First-principles data

Compound, Case, Method, Remark, Result
gaseous MoO2F, name: fluorodioxomolybdenum, ωB97M-V//ωB97X-D3(BJ), -, Mo 4d character of the added electron's orbital in the geometry-optimised anion 61 %; Mo 5s character of the added electron's orbital in the geometry-optimised anion 26 %; O 2p character of the added electron's orbital in the geometry-optimised anion 10 %; RMS orbital radius of the additional electron in the relaxed negative ion 1.5 Å
gas-phase reaction In(NHtBu)3 → In(NH2)(NHtBu)2 + Me2C=CH2, -, ωB97M-V//PBE0-D3(BJ), not checked against measurements, ΔrH(298 K) 63.2 kJ mol⁻¹; Gibbs free energy of reaction at 298 K and 1 bar 4 kJ mol⁻¹; Gibbs free energy of reaction at 500 K and 1 bar -38 kJ mol⁻¹; Gibbs free energy of reaction at 700 K and 1 bar -81 kJ mol⁻¹
the reaction Ta((CH3)3CN)(N(CH3)2)2* → Ta(N(CH3)2)2* + (CH3)3CN* on Al-terminated Al3Ta(110), -, rev-vdW-DF2, this method puts whole depositions too far uphill, "reaction energy relative to isolated adsorbed species, without coadsorbate interactions 0.35 eV"
Hf(NEtMe)4 adsorbed on amorphous Al2O3 with 7.2 OH per nm², "coverage 0.45 per nm², intact", r2SCAN+rVV10, "one small patch, and a learned potential made the glass; the surface is metastable, as it has a lower form; at best metastable, as a reacted form is lower in r2SCAN+rVV10", shortest Hf(adsorbate)-O(surface) bond length 2.57 Å; shortest N(adsorbate)-Al(surface) bond length 1.97 Å; smallest H-acceptor separation among surface-donated O-H···N hydrogen bonds 2.11 Å; largest Δr(Hf–N) upon adsorption 0.233 Å; largest Δr(C–N) upon adsorption 0.044 Å
solid Co(C5Me5)2, "molecular crystal, space group Cmce, 2 formula units per primitive cell", rev-vdW-DF2, this method missed its lab check on differences between like compounds; the crystal has an imaginary mode; this functional's sublimation energies depend on the pseudopotentials, sublimation energy at 0 K without ZPE 118.3 kJ mol⁻¹; heat of sublimation at 298 K 113.3 kJ mol⁻¹; static sublimation energy without molecular relaxation 120.4 kJ mol⁻¹; energy change on relaxing an isolated molecule from its crystal geometry -2.1 kJ mol⁻¹
In-Zn-O in the amorphous phase (In:Zn at. ratio 1:1), "Zn atom (bonded to 4 O; 2.64 Å from the defect) at interstitial H (charge -1; as H on metal; nearest metals Zn at 1.6 Å, In at 2.1 Å, In at 2.3 Å, Zn at 2.6 Å and Zn at 3.1 Å)", r²SCAN, such values missed their lab check; a learned potential made the glass; usually not the lowest form at this charge; includes a lasting rearrangement of the glass, QCC C_Q for Zn-67 17.9 MHz; EFG asymmetry parameter η 0.71
gaseous NiF(OH)⁺, "quartet, cation of: fluoro(hydroxo)nickel", PBE0-D3(BJ)//ωB97X-D3(BJ), "the doublet is spin-contaminated, so the true gap may differ much", electronic energy of the S = 1/2 state relative to the S = 3/2 state 0.36 eV
reaction cyclo[CH(Si)CHCHCHCH]* → (Cp)* + Si* on Si-terminated hexagonal MoSi2(10-11), -, harmonic transition-state theory on rev-vdW-DF2, this method missed its lab check on barriers, "log10 of the forward rate coefficient in s⁻¹ at 200 °C 0.9; log10 of the forward rate coefficient in s⁻¹ at 300 °C 3.3; log10 of the forward rate coefficient in s⁻¹ at 400 °C 4.9; log10 kb (s⁻¹ per site, unit coverages) at 300 °C 7.5"
a-In–Ga–Zn–O with cation ratio In:Ga:Zn = 3:2:1, "O atom (bonded to 1 In, 1 Ga and 2 Zn; 2.38 Å from the defect) at interstitial H (charge -1; as H on metal; nearest metals Zn at 1.8 Å, In at 1.9 Å, Ga at 2.9 Å, Zn at 3.1 Å and In at 3.1 Å)", r²SCAN, such values missed their lab check; a learned potential made the glass; usually not the lowest form at this charge, ¹⁷O C_Q -2.99 MHz; EFG asymmetry parameter η 0.49
interstitial O in amorphous In-Ga-Zn oxide (In:Ga:Zn = 1:3:2), "at a site where it rests at charge 0 as a peroxide ion, with O bonded to Ga at 1.88 Å, Zn at 2.08 Å, and O bonded to Ga at 1.84 Å", HSE06, "a learned potential made the glass; not checked against measurements, and a related check on crystals missed; a single hole may be bound too weakly; one site in one model", effective Hubbard correlation energy U of the defect -0.47 eV
wurtzite AlN with Mg on 12.5% of the cation sites and Zr on 12.5% of the cation sites, "stress-free, one quasi-random Al36Mg6Zr6N48 cell, single domain", r²SCAN, not checked against measurements, "piezoelectric tensor component e33 2.37 C/m2; piezoelectric tensor component e31 -0.73 C/m2; piezoelectric tensor component e15 -0.27 C/m2; thin-film piezoelectric stress constant e31,f (clamped) -1.85 C/m2"
amorphous phase of InGaZnO4 (3 K/ps quench), "O atom (bonded to 3 In and 1 Zn; 2.84 Å from the defect) at interstitial H (charge -1; as a hydroxyl; nearest metals Zn at 2.3 Å, Zn at 2.6 Å, Zn at 2.6 Å, In at 2.7 Å and Zn at 2.9 Å)", LAK on r2SCAN geometries, "such values missed their lab check; a learned potential made the glass; metals trap two of the electrons, and in HSE06 such forms are almost never as stable as charge +1; includes a lasting rearrangement of the glass", ¹⁷O C_Q 1.53 MHz
a-In–Ga–Zn–O with cation ratio In:Ga:Zn = 2:1:1, "Ga atom (bonded to 4 O at 1.83 to 1.90 Å) (the lower in coupling of 2 such), defect-free, quenched sample 7", HSE06 on r2SCAN geometries, such values missed their lab check; a learned potential made the glass, gallium-71 quadrupolar coupling C_Q 19.1 MHz
"bare, unpassivated (-111) surface of the monoclinic polymorph of HfO2", "N atom (bonded to 2 C and Si, and to Hf of the surface; one of 2 alike) of intact adsorbed SiMe2(NMe2)2, coverage 0.76 per nm²", HSE06 ΔSCF on r2SCAN+rVV10 geometries, "not checked against measurements; at best metastable, as a reacted form is lower", N 1s binding energy shift relative to N bonded to 2 C and one Si in gas-phase SiMe2(NMe2)2 0.92 eV
wurtzite AlN, "Mn_Al, in its lowest form at each charge", HSE06, not checked against measurements, "lowest eigenvalue of the elastic dipole tensor in charge state -1, with the Fermi level at the VBM (positive for lattice expansion) 2.3 eV; middle eigenvalue of the elastic dipole tensor, charge state -1, EF at the valence band maximum (positive for lattice expansion) 12.0 eV; maximum eigenvalue of the elastic dipole tensor Pij for q = -1 and EF = E_VBM (positive = expansive) 12.0 eV"
SiCl4(ads) on the mixed Ni–Si termination of NiSi(010) (unit cell edges b < a < c), -, rev-vdW-DF2, this method missed its lab check on binding energies, "adsorption Gibbs free energy ΔG_ads(T, p) at T = 200 °C and p = 10 Pa, harmonic approximation 0.78 eV; adsorption Gibbs free energy ΔG_ads(T, p) at T = 300 °C and p = 10 Pa, harmonic approximation 1.01 eV; adsorption Gibbs free energy ΔG_ads(T, p) at T = 400 °C and p = 10 Pa, harmonic approximation 1.23 eV"